Computed values

Formula	Symmetry	Case	Theory	Remark	Result	expt.
NbAs	I4_1md, no. 109	(100) surface, 6.9 Å film	DFT (PBEsol)	-	E_vac − EF 4.63 eV	-
MnFeRh2	Fm-3m	-	DFT (PBEsol)	doubtful	mean atomic volume 13.3 Å^3/atom	-
anti-CdCl2-type Cs2O	-	(11-20) surface, 6.2 Å film	optB88-vdW	doubtful: it includes the strain energy of another functional's geometry	E_surf 0.38 J/m2	-
half-Heusler AgMgSb	-	(110) surface, 4.6 Å film	r2SCAN meta-GGA	-	E_vac − EF 3.87 eV	-
SnTi2O6	C222, no. 21	-	r2SCAN meta-GGA	-	mean atomic volume 20.9 Å^3/atom	-
Al2NP	R-3m, no. 166	(10-10) surface, 3.6 Å film	DFT (PBEsol)	-	E_vac − EF 4.55 eV	-
CuO	P4_2/mmc, no. 131	(101) surface, 7.6 Å film	DFT (PBEsol)	-	E_vac − EF 5.43 eV	CuO (tenorite, C2/c): work function 5.3 eV
MoWN2	P-6m2, no. 187	oxygen on the nitrogen site (ON), under +1% of biaxial strain in the (0001) plane, 5.56% O	DFT (PBE)	-	cell parameter a 2.901 Å; c-axis length 5.794 Å; average bond length at the dopant site (6 nearest neighbors) 2.329 Å; per-atom volume change ΔV/V0 1.069 %	-
BiSnSbS4	-	neutral bismuth-on-antimony antisite defect (BiSb) in a sheet, 28-atom cell	r2SCAN meta-GGA	-	calculated largest energy gap near the Fermi level 0.913 eV; calculated occupied-unoccupied gap 0.913 eV	-
ScNaNCl	R3m, no. 160	-	PET-MAD-S 1.6 (machine-learned potential)	-	mean atomic volume 15.9 Å^3/atom	-
diamond cubic Si	-	(001) surface, 16.3 Å film, hydrogen-capped	DFT (PBEsol)	-	film thickness t between the outermost non-hydrogen atom centers 14.89 Å; d_min (non-H atoms only) 2.342 Å	-
SnZrSe4	-	neutral tin vacancy (VSn) in a sheet, 36-atom cell	DFT (PBE)	-	valence band maximum below the vacuum level 5.98 eV	-
L12 AuAg3	-	neutral silver vacancy (VAg), 32-atom cell, Au-rich	PET-OMAD-S (machine-learned potential)	-	E_f 0.91 eV	-
Cu2Ru4Ta3Ti3	P-3m1, no. 164	(10-10) surface, 7.6 Å film	DFT (PBE)	-	E_vac − EF 3.96 eV	-
Al4GaInN6	R3, no. 146	-	PET-OMAD-S+D3(BJ) (machine-learned potential)	-	modulus of rigidity (Hill average) 94.81 GPa; E_VRH 243.6 GPa; C11 330.7 GPa; C12 135.7 GPa; C13 108.8 GPa; C33 329.2 GPa	-
ZnHgCdTe3	-	(010)-cut slab, about 9 Å thick ({100} on the underlying tetragonal axes)	HSE06@PBE	-	electron affinity 3.83 eV	-